| formula | symmetry | method | mean distance from the Mg site to its 3 nearest neighbours [Å] |
|---|---|---|---|
| MgBi2SnO6 | Cm | GGA-PBE | 2.015 |
| SnMgGe2N4 | Cm | GGA-PBEsol | 2.102 |
| PbMgSe<sub>2</sub> | Cm | r²SCAN+rVV10 | 2.608 |